Simulation summary

1. Li5AlTe4 in P21/m, (100) facet: r2SCAN surface energy σ 0.24 J m⁻²
2. In2GaAlAs4 in I-4, (110) facet: r2SCAN surface energy σ 0.67 J m⁻²
3. RhIn3Te in Pnma, (001) surface: PBEsol surface energy σ 0.21 J m⁻²
4. Mn5Ga12 in Amm2, (100) facet: r2SCAN (remark: perhaps lowered by a distortion) surface energy σ 1.10 J m⁻²
5. HfSn2O6 in Cmmm, (010) facet: r2SCAN surface energy σ 1.32 J m⁻²
6. Sr6Cd2As2S5 in R-3m, (0001) surface: r2SCAN surface energy σ 0.52 J m⁻²
7. Pm2Cd3F12 in P-3, (10-12) facet: r²SCAN+rVV10 surface energy σ 0.94 J m⁻²
8. Li4CdTe3 in C2221, (111) surface: r²SCAN+rVV10 surface energy σ 0.38 J m⁻²